ωB97M-V/SMD//B3LYP-D4 with no outer waters predicts that [Pt(HSO<sub>4</sub>)(H<sub>2</sub>O)<sub>3</sub>]+ in water (square planar, singlet, ligand bound by 1 sulfuryl O, protonated at sulfuryl O; ligand, in any protonation state: sulfate) has a Wiberg bond order from Pt to the ligand's sulfuryl O of 0.40, a lowest Wiberg index between platinum and an aqua ligand of 0.36 and a highest Wiberg bond index (WBI) between Pt and a coordinated water molecule of 0.39.

ωB97M-V/SMD//B3LYP-D4 with no outer waters gives [Pt(SO<sub>4</sub>)<sub>2</sub>(H<sub>2</sub>O)<sub>2</sub>]2- (solvent: water) (square planar, singlet, ligand bound by 2 sulfuryl O; ligand, in any protonation state: sulfate) a Wiberg bond order from Pt to the ligand's sulfuryl O of 0.43 and a WBI for the Pt–O<sub>water</sub> bond of 0.35.